Simulation summary

a (001)-oriented FeIr2 surface [Immm] was studied in r2SCAN, where its surface energy equals 2.70 J/m2.
a (110)-oriented MgPt3 surface [Pm-3m] was studied in PBEsol, where its surface energy equals 1.98 J/m2.
Within r2SCAN, a (100)-oriented Mn11Fe2Co25 surface [P-1] is found to have a surface energy of 2.62 J/m2.
a (01-1)-oriented Tl2Cd23Be5S30 surface [P1] was studied in r2SCAN (remark: may be polar), where its surface energy equals 0.60 J/m2.
a (211)-oriented Sr2GaNbO6 surface [I4/m] was studied in r2SCAN, where its surface energy equals 1.35 J/m2.
a (210)-oriented ZrRuBeSi surface [F-43m] was studied in PBEsol (remark: may be polar), where its surface energy equals 1.75 J/m2.
a (103)-oriented CuInSnS4 thiospinel surface [Imma] was studied in r2SCAN, where its surface energy equals 0.53 J/m2.
Within r2SCAN, the (201) surface of Zr5Pt2In4 [Pnma] is found to have a surface energy of 1.61 J/m2.
Within r2SCAN, a (100)-oriented Y2Si2O7 surface [Fd-3m] is found to have a surface energy of 1.26 J/m2.
a (100)-oriented AgBi2O4 surface [P4/ncc] was studied in r2SCAN, where its surface energy equals 0.34 J/m2.
Within r2SCAN, the (411) surface of Hf [Im-3m] (remark: perhaps lowered by a distortion) is found to have a surface energy of 1.67 J/m2.
Within r2SCAN+rVV10, the (10-1) surface of Ba2GaGeN [P21/m] is found to have a surface energy of 0.74 J/m2.
Within r2SCAN, a (110)-oriented WPt4 surface [I4/m] is found to have a surface energy of 2.35 J/m2.
a (100)-oriented Hf3VC3N surface [I4132] was studied in r2SCAN, where its surface energy equals 1.65 J/m2.
Within r2SCAN, a (111)-oriented LiRhAl2 surface [Fm-3m] is found to have a surface energy of 1.37 J/m2.
a (10-14)-oriented BaScS2 surface [R-3m] was studied in r2SCAN, where its surface energy equals 0.46 J/m2.
Within r2SCAN, a (010)-oriented BaCeO3 surface [Imma] is found to have a surface energy of 0.83 J/m2.
Within r2SCAN+rVV10, a (210)-oriented ordered CuAlTe1.5Se0.5 surface [C2] is found to have a surface energy of 0.58 J/m2.
Within r2SCAN, the (10-11) surface of YThCu6Be4 [P6/mmm] is found to have a surface energy of 1.69 J/m2.
The (11-20) surface of Rh3CuGa6 [P3m1] was studied in r2SCAN, where its surface energy equals 1.29 J/m2.
a (01-15)-oriented Ca3V2O8 surface [R-3m] was studied in r2SCAN+rVV10, where its surface energy equals 0.91 J/m2.
a (015)-oriented Ni2CrTh4N7 surface [Immm] was studied in r2SCAN+rVV10, where its surface energy equals 2.03 J/m2.
The (101) surface of ScGe [Cmcm] was studied in r2SCAN, where its surface energy equals 1.09 J/m2.
The (20-23) surface of W2N3 [P63/mcm] was studied in r2SCAN, where its surface energy equals 2.59 J/m2.
The (0001) surface of Nb3IrAl2 [P6/mmm] was studied in r2SCAN, where its surface energy equals 2.37 J/m2.
a (100)-oriented CoGaAl2O6 surface [P2/c] (spin polarisation off) was studied in r2SCAN, where its surface energy equals 1.65 J/m2.
a (201)-oriented YCuI4 surface [P4/nbm] was studied in r2SCAN+D4, where its surface energy equals 0.14 J/m2.
Within r2SCAN, a (110)-oriented AgAl2F7 surface [Imma] is found to have a surface energy of 0.67 J/m2.
a (0001)-oriented NiCo3Ge6Te6 surface [R-3] was studied in r2SCAN, where its surface energy equals 0.69 J/m2.
Within PBEsol, a (110)-oriented B2 TiRe surface is found to have a surface energy of 3.01 J/m2.
Within r2SCAN, a (221)-oriented MgPt2Sn3 surface [P42/mcm] is found to have a surface energy of 0.85 J/m2.
Within r2SCAN, the (401) surface of monoclinic Dy2O3 [C2/m] is found to have a surface energy of 1.10 J/m2.